Calculations on the etch step (*Si)2(*SiH)Si(OH) + HCl(g) → (*Si)2SiCl(OH) + *SiH2 (HCl breaking the Si-Si dimer bond) on half-OH, half-H terminated Si(100)-(2×1) surface (one of each per dimer, every OH on the same side of the row) (surface unit cell of 1.18 nm²) with r²SCAN+rVV10 (remark: not checked against measurements) yield an adsorption energy E_ads prior to reaction, with negative values for exothermic adsorption of -0.52 eV, an energy of the product relative to the separated reactants of -0.97 eV and a reaction energy ΔE = E(product) − E(separated reactants), most favorable site found of -1.05 eV. Calculations on the reaction Hf-O-H* + SiH(NMe2)3 → Hf-O-SiH(NMe2)2* + HNMe2 (next cycle's ligand exchange; following O-H* + HfCl4 → O-HfCl3* + HCl and then O-HfCl3* + H2O → O-HfCl2(OH)* + HCl and then O-HfCl2(OH)* + H2O → O-HfCl(OH)2* + HCl and then O-HfCl(OH)2* + H2O → O-Hf(OH)3* + HCl; the grafted Hf is bonded to one O and one OH of the surface) on α-cristobalite SiO2(101) surface with a single-silanol density of 4.9 nm⁻² (surface cell area 1.63 nm²) with rev-vdW-DF2//r²SCAN+rVV10 (remark: not checked against measurements) yield an E_ads of the unreacted molecule (negative = bound) of -1.04 eV, a reaction energy ΔE, separated reactants → separated products of -1.06 eV, a reaction energy at the most stable site found, from separated reactants to separated products of -1.27 eV, an energy of reaction from isolated reactants to adsorbed products, before any product desorbs of -1.55 eV and a desorption energy E_des (gaseous product) of 0.49 eV. With ωB97M-V//r²SCAN+rVV10 with a CCSD(T) cluster correction, we obtain for the reaction N-H* + Si2H6 → N-SiH3* + SiH4 (first ligand exchange) on β-Si3N4(0001) bearing 6.0 NH2 groups and 6.0 NH groups per nm² (surface cell area 1.50 nm²) (remark: not checked against measurements) an E_ads of the unreacted molecule (negative = bound) of -0.42 eV, a reaction energy ΔE, separated reactants → separated products of -0.80 eV, an energy of reaction from isolated reactants to adsorbed products, before any product desorbs of -1.06 eV and a desorption energy E_des (gaseous product) of 0.25 eV. Calculations on the reaction Ge-H* + AlMe2(OiPr) → Ge-AlMe(OiPr)* + CH4 (ligand exchange on a hydrogen-ended surface) on H-passivated Ge(100)-(2×1), each dimer atom bonded to one H (surface cell area 1.28 nm²) with ωB97M-V//r²SCAN+rVV10 (remark: not checked against measurements) yield an E_ads of the unreacted molecule (negative = bound) of -0.68 eV, a reaction energy ΔE, separated reactants → separated products of -0.99 eV, an energy of reaction from isolated reactants to adsorbed products, before any product desorbs of -1.25 eV and a desorption energy E_des (gaseous product) of 0.26 eV. Calculations on the etch step (*Si)SiCl3 + Cl(g) → *Si• + SiCl4(g) (Cl• breaking the last Si-Si back bond; once the site has reacted with 2 Cl2) on Si0.5Ge0.5(100)-(2×1), with one Cl on each dimer atom (1.22 nm² cell) with HSE06-D3(BJ)//r²SCAN+rVV10 with a ωB97M-V cluster correction (remark: not checked against measurements; includes the strain of a crowded layer; one random arrangement of the alloy; without the halogen atom's spin-orbit coupling) yield an adsorption energy E_ads prior to reaction, with negative values for exothermic adsorption of -0.29 eV. Calculations on the reaction H(g) + CH3* → CH4(g) (abstraction by a radical) at a surface C atom on otherwise H-covered 4H-SiC(000-1) (a neighbouring C bears H, 0.98 nm² cell) with HSE06-D3(BJ)//r²SCAN+rVV10 (remark: not checked against measurements) yield a binding energy of the reactant to the surface (negative if bound) of -0.01 eV, an overall reaction energy ΔE (isolated reactants → isolated products) of -0.86 eV, an E(adsorbed products before desorption) − E(separated reactants) of -1.04 eV and a desorption energy of the gaseous byproduct of 0.18 eV. With ωB97M-V//r²SCAN+rVV10, we obtain for the ligand transfer F* + Ga(NMe2)3 → NMe2* + GaF(NMe2)2, which hands NMe2 to a top Hf atom (originally bonded to 5 F and 1 O) on amorphous HfO2 with 6.7 F per nm² (1.19 nm² cell) (remark: not checked against measurements; one patch of a glass that a learned potential made; the surface is metastable, as it has a lower form) an adsorption energy E_ads prior to reaction, with negative values for exothermic adsorption of -2.56 eV, an energy of reaction from the isolated reactants to the adsorbed products, without desorption of -1.09 eV and an energy of the separated products relative to the separated reactants, in the most stable surface configuration found of 0.02 eV.